## gaseous Te(OH)(OEt), name: ethoxo(hydroxo)tellurium
ωB97X-D3(BJ) results
Hirshfeld charge on the Te atom: 0.32 e
Hirshfeld charge on the hydroxo ligand: -0.14 e
Hirshfeld charge on the ethoxo ligand: -0.18 e

## borophosphosilicate glass with three B and two P to 14 Si (modelled as Si28B6P4O75), reaction P=O + H2O → P(OH)-OH of one molecule with one P=O bond, at one 1.46 Å bond picked for a low transition state, with the attacked P bonded to 4 O, and the double bond's O to 1 P
transition-state theory on r2SCAN+rVV10 results
remark: not checked against measurements; the glass is a bond-switching model; other bonds change too; may be several orders of magnitude too high; a higher saddle may lie on the way; no tunnelling or back reaction
log10 of the rate constant in s⁻¹ (once the molecule is beside the bond, 25 °C): 4.6
log10 of the rate per bond in s⁻¹ (in equilibrium with the gas at 1 bar, 25 °C): -1.2

## m-zirconia, C atom occupying an O lattice site, charge +1, spin 1/2, on the O site with 3 Zr at a mean 2.09 Å, about C1 symmetry, nucleus: O with 4 Zr at 2.12 to 2.30 Å, 2.6 Å from the atom with the most spin
HSE results
remark: this charge is never the stable one
isotropic ¹⁷O hyperfine coupling a: -9.12 MHz
axial ¹⁷O hyperfine coupling b (A∥ = a + 2b): -3.12 MHz
net spin on the atom (in its Voronoi cell): 0.023 electrons
net s spin on the atom (in its PAW sphere): 0.001 electrons
net p spin on the atom (in its PAW sphere): 0.012 electrons

## reaction Ru(dmbd)(CO)* → Ru(dmbd)* + CO* on Ru(0001), dmbd: 2,3-dimethylbutadiene
optB88-vdW//rev-vdW-DF2 results
remark: the same calculation in rev-vdW-DF2 missed its lab check
activation barrier from the adsorbed reactant: 0.19 eV

## wurtzite AlN with Dy on 33.3% of the cation sites, stress-free, one quasi-random Al32Dy16N48 cell, uniform polarization reversal through the layered hexagonal structure
LDA results
remark: not checked against measurements
switching barrier: 186.3 meV per formula unit
energy of the reversed state relative to the start, with the dopants left in place: 1.9 meV per formula unit
spontaneous polarization (half the charge switched along c): 108.0 μC/cm²

## vacuum-separated HfO2 (112) slab containing 8 cation planes and constructed from the tetragonal structure (space group P42/nmc), top and bottom surfaces each with 1 NH3 added per 36 Å², Miller indices of the 3.6 × 3.6 × 5.2 Å cell
one-shot HSE06 on r2SCAN+rVV10 orbitals and geometries results
remark: not checked against measurements
energy of the crystal that it was cut from relative to the bulk monoclinic (P21/c) phase: 155.5 meV per cation

## HfSi(210) surface reaction CHNH2* → CHNH* + H* (Si-terminated slab, cell edges b < c < a)
optB88-vdW//rev-vdW-DF2 results
remark: not checked against measurements
reaction energy (each species adsorbed separately): 0.20 eV

## amorphous indium gallium zinc oxide with an atomic ratio of In:Ga:Zn = 1:1:4, Ga atom (with a share of the trapped electrons; neighbours O at 1.88, 1.90 and 1.92 Å; nearest metal In at 2.58 Å; 1.55 Å from the defect) at an O vacancy holding one H (charge -1; as H on metal; the missing O was bonded to 1 In and 3 Zn; nearest metals Ga at 1.5 Å, In at 1.8 Å, Zn at 2.5 Å, Zn at 2.6 Å and Zn at 3.3 Å)
r²SCAN results
remark: a learned potential made the glass; metals trap two of the electrons, and in HSE06 such forms are almost never as stable as charge +1
gain of s electrons in the atom's sphere (relative to the same atom without the defect): 0.11

## amorphous In-Ga-Zn oxide (In:Ga:Zn = 3:1:1), O atom (bonded to 2 In and 1 Ga; 3.28 Å from the defect) at an O vacancy (charge +2; the missing O was bonded to 2 In, 1 Ga and 1 Zn; nearest metals Zn at 2.1 Å, In at 2.5 Å, In at 2.5 Å, Ga at 2.7 Å and In at 3.5 Å)
r²SCAN results
remark: not checked against measurements; a learned potential made the glass; includes a lasting rearrangement of the glass; without the cell's charged background, about 0.2 eV higher per unit of positive charge; with the core hole its sign may differ
initial-state O 1s binding-energy shift (relative to its element's mean in the defect-free film): 0.27 eV
initial-state O 1s binding-energy shift (relative to the same atom without the defect): 0.01 eV

## single layer of SnS-type GeSe, biaxially strained by +2%, initialized in a polar state and then relaxed
HSE06 on r2SCAN+rVV10 geometries results
remark: not checked against measurements
valence band maximum relative to the vacuum above (at 0.75 of the way from Γ to X): -5.365 eV
conduction band minimum relative to the vacuum above (at 0.76 of the way from Γ to X): -3.155 eV

## Hf0.5Zr0.5O2 in the polar orthorhombic Pca2_1 structure with Y replacing 3.12% and Sc replacing 3.12% of the cations, charge-balanced by vacancies on 1.56% of the O sites, zero pressure, single Hf15Zr15YScO63 SQS realization, uniform (no nucleation or domain walls) switching via Pbcm with through-plane O displacement past the cations
GGA-PBEsol results
remark: not checked against measurements
switching barrier: 150.3 meV per formula unit
energy of the reversed state relative to the start, with the dopants left in place: 3.3 meV per formula unit
spontaneous polarization (half the charge switched along c): 66.4 μC/cm²

## OH⁻ attack on an Al(OH)2(H2O)-OAl(OH)2(H2O) cluster representing Al2O3 with Al–O bond rupture in aqueous medium, 1 M etchant, +3 explicit H2O, hydrolytic cleavage
ωB97M-V/SMD//B3LYP-D4 results
remark: this method missed its lab check; includes the metal's uptake of water; the metal may hold too few waters; forms with a further bridge, which can be much lower, were left out
electronic energy of the reactant complex relative to the separated reactants: -152.5 kJ/mol
electronic energy of the transition state relative to the separated reactants (Al-O breaks): -122.3 kJ/mol
electronic energy of the product complex relative to the separated reactants: -135.0 kJ/mol

## SiH2I2(ads) → SiH2I(ads) + I(ads) on tetragonal MoSi2(112) (Si termination, Si precoverage 16.9 nm⁻²), 1.24 nm² surface supercell
optB88-vdW//rev-vdW-DF2 results
remark: the same calculation in rev-vdW-DF2 missed its lab check on clean surfaces' barriers; the layer has a lower arrangement that the search missed; the surface itself rearranges; counts from the reactant's rearranged layer
energy of the transition state relative to the gas-phase reactant: -0.54 eV
energy of the transition state less that on the clean surface, both relative to the gas: -0.06 eV

## amorphous indium gallium zinc oxide with an atomic ratio of In:Ga:Zn = 2:2:1, O atom (bonded to 3 In and 1 Zn at 1.98 to 2.26 Å), undefected host, quenched structure no. 2
r²SCAN results
remark: such values missed their lab check; a learned potential made the glass
quadrupole coupling C_Q of ¹⁷O: 2.87 MHz
field-gradient asymmetry η: 0.88

## dicobalt hexacarbonyl tert-butylacetylene adsorbed on bare CoSi2(111), ending in a Si-Co-Si trilayer, non-dissociative adsorption, θ = 0.91 nm⁻²
r2SCAN+rVV10 results
deformation energy of the surface: 0.01 eV
deformation energy of the adsorbate: 0.01 eV
interaction energy of the deformed adsorbate and surface: -0.91 eV
nonlocal dispersion term of the adsorption energy: -0.75 eV

## amorphous indium gallium zinc oxide with an atomic ratio of In:Ga:Zn = 1:3:2, O atom (bonded to 2 Ga and 1 Zn at 1.84 to 2.00 Å), undefected host, quenched structure no. 4
LAK on r2SCAN geometries results
remark: such values missed their lab check; a learned potential made the glass
quadrupole coupling C_Q of ¹⁷O: 5.46 MHz

## amorphous Al2O3 with 7.2 OH/nm², reaction [C2H3O2]* + AlMe3 → Me* + [C2H3O2]AlMe2* (AlMe3 = trimethylaluminium) at a full inhibitor layer of acetic acid (bound by AcOH + OH* → C2H3O2* + H2O; 5.4 per nm²), 1.11 nm² surface unit cell, gas-phase pressure of 10 Pa
transition-state theory on r2SCAN+rVV10 results
remark: not checked against measurements; from a constrained structure, not a true saddle; one patch of a glass that a learned potential made; the product can fall back, so it assumes a further step that takes 1 s; the reference layer relaxed to a lower form; the slab has a lower form; with estimated vibrations
log10 of the net rate per site in s⁻¹, ignoring competing reactions (150 °C): -18.0
log10 of the net rate per site in s⁻¹, ignoring competing reactions (250 °C): -16.5
log10 of the net rate per site in s⁻¹, ignoring competing reactions (350 °C): -16.2

## (001)-oriented SnF4 surface, reaction Sn* + 4 F* + 2 Al(CH3)3(g) → Sn vacancy + SnF2(CH3)2(g) + 2 AlF(CH3)2(g) at a top Sn atom (originally bonded to 6 F), surface unit cell of 1.65 nm²
HSE06-D3(BJ)//r2SCAN+rVV10 results
remark: r2SCAN+rVV10 missed its lab check on which materials etch
overall reaction energy per atom removed: 0.74 eV

## Si(100)-(2×1) with every dimer capped by one OH and one H, the OH groups aligned on one side of the row, Cl atom (in Cl3Hf; bonded to Hf; one of 3 alike) of the adsorbed product of the step O-H* + HfCl4 → O-HfCl3* + HCl, at a coverage of 0.85/nm²
r2SCAN on r2SCAN+rVV10 geometries results
remark: the product may have lower forms
Bader charge of Cl (ground state): -0.64 e
Bader charge of Cl (with the core hole, counting its charge): 0.09 e
adsorbate's gain of Bader electrons with the core hole (which overstates the charge transfer): 0.17
range of the initial-state Cl 2p3/2 shifts over the like atoms (highest less lowest): 0.23 eV

## clean Si(001)-2×1, with one Sb atom just under the site, reaction GeH4(g) → GeH3* + H* (dissociative adsorption) at the two atoms of one dimer (bare Si and bare Si), 2.36 nm² cell
r2SCAN+rVV10 results
Ge-Si distance at the transition state (a bond that the reaction forms): 2.92 Å
H-Si distance at the transition state (a bond that the reaction forms): 1.59 Å
Ge-H distance at the transition state (a bond that the reaction breaks): 1.86 Å
lower bound on the transition state's imaginary frequency: 215 cm-1

## OH/H-terminated Ge(100)-(2×1), one of each per dimer, with all OH groups on the same side of the dimer row, reaction O-H* + SiMe3(NMe2) → O-SiMe3* + HNMe2 (first ligand exchange), surface cell area 1.28 nm²
r2SCAN+rVV10 results
H-N distance at the transition state (a bond that the reaction forms): 1.04 Å
Si-O distance at the transition state (a bond that the reaction forms): 2.28 Å
O-H distance at the transition state (a bond that the reaction breaks): 1.73 Å
Si-N distance at the transition state (a bond that the reaction breaks): 1.92 Å
lower bound on the transition state's imaginary frequency: 101 cm-1

## PCl3 over Ir(111) partly covered by a (2×2) O adlayer of one-quarter monolayer in fcc threefold hollows, non-dissociative adsorption, θ = 0.98 nm⁻²
vdW-DF2 results
remark: not checked against measurements; at best metastable, as a reacted form is lower in r2SCAN+rVV10
adsorption energy (negative if bound): -1.23 eV

## aqueous cleavage of the Si-O bond of Si(OSi(OH)3)2F-OSi(OH)3 (a cluster model of SiO2) by water (helped by H3PO4), 3 additional explicit water molecules, 1 M etchant, associative mechanism
ωB97M-V/C-PCM//B3LYP-D4 results
remark: this method missed its lab check
Gibbs energy barrier at 25 °C (largest rise from the reactants or any minimum reached first): 70.0 kJ/mol
log10 of the Eyring rate per bond in s⁻¹ (25 °C, 1 mol/L of etchant): 0.5

## amorphous In-Zn oxide (In:Zn = 1:1), metal atom (of those within 4 Å) whose 1s level changes most at interstitial H (charge +1)
LAK ΔSCF on r2SCAN geometries results
remark: not checked against measurements; a learned potential made the glass; without the cell's charged background, about 0.2 eV higher per unit of positive charge; most sites include a lasting rearrangement of the glass
core-level In 3d binding-energy shift (relative to its element's mean in the defect-free film, mean over 8 sites where that is In): 0.16 eV
core-level In 3d binding-energy shift (relative to its element's mean in the defect-free film, lowest of 8 sites where that is In): 0.00 eV
core-level In 3d binding-energy shift (relative to its element's mean in the defect-free film, highest of 8 sites where that is In): 0.43 eV
core-level In 3d binding-energy shift (relative to its element's mean in the defect-free film, mean over the 4 sites where it's bonded to 5 O): 0.15 eV
core-level In 3d binding-energy shift (relative to its element's mean in the defect-free film, mean over the 4 sites where it's bonded to 6 O): 0.17 eV

## Pd3Pb2Se2 (#166), after r2SCAN structural relaxation
r2SCAN + Boltzmann transport with a constant mean free path results
remark: not checked against measurements
transverse orbital magnetoresistance Δρ/ρ (averaged over three axes, with field times mean free path at 100 T nm): 2.9 %
transverse orbital magnetoresistance Δρ/ρ (averaged over three axes, with field times mean free path at 1000 T nm): 90 %
longitudinal orbital magnetoresistance Δρ/ρ (averaged over three axes, with field times mean free path at 100 T nm): 1.4 %
longitudinal orbital magnetoresistance Δρ/ρ (averaged over three axes, with field times mean free path at 1000 T nm): 22 %

## Ti on the Sc sublattice at the Σ5 (210)[001] symmetric tilt GB of Cu3Au-type Al3Sc, Γ = 1/1.12 atoms/nm²
RPBE results
remark: not checked against measurements
Rice-Wang change in the work of separation per solute atom (negative if embrittling) (solute at its most stable site on either fracture surface): -0.08 eV

## gas-phase dissociative electron attachment e⁻ + AlMe3 → AlMe2 + CH3⁻
PBE0-D3(BJ)//ωB97X-D3(BJ) results
remark: not checked against measurements
thermochemical threshold energy at 0 K: 3.45 eV

## a bilayer of WSSe (S-W-Se from the bottom) on MoSe2 in AbA BcB stacking, sites lettered from the bottom, anions in capitals, strained to a common lattice
LDA results
remark: not checked against measurements
valence band maximum relative to the vacuum above: -4.701 eV
conduction band minimum relative to the vacuum above: -3.660 eV

## osmium monosilicide (#221), Si interstitial
RPBE results
remark: the same calculation in r2SCAN missed its lab check on diffusion in compounds
migration barrier: 0.03 eV
activation energy of diffusion, formation plus migration (stoichiometric crystal at 300 °C): 6.11 eV

## 4H-silicon carbide, vacancy–H defect pair (Va_C–H_i), 4H polytype, charge 0, spin 1/2, on the quasi-cubic site of C, about Cs symmetry, nucleus: Si with 4 C at 1.88 to 1.90 Å, 3.14 Å from the atom with the most spin
PBEsol on HSE06 geometries results
remark: the isotropic part lacks core polarization
isotropic ²⁹Si hyperfine coupling a: -12.7 MHz
axial ²⁹Si hyperfine coupling b (A∥ = a + 2b): -1.10 MHz

## product complex of the gas-phase silylation Mo(CH2CHCH2)Cp(CO)2 + SiH4 → Mo(CH2CHCH2)(SiH3)(CO)2 + CpH, spin singlet
ωB97X-D3(BJ) results
entropy at 298 K and 1 bar relative to the separated reactants: -161.1 J/(mol K)
C-Si distance (additional bond between the two reactants): 2.41 Å
C-Si Mayer bond order (additional bond between the two reactants): 0.38
total Hirshfeld charge on the first reactant's atoms: 0.10 e

## indium-doped wurtzite AlN, 25% of cation sites, column-ordered along the c direction, no applied stress or strain, modeled with an Al36In12N48 cell
LDA results
remark: not checked against measurements
lattice constant a: 3.188 Å
lattice constant c: 5.126 Å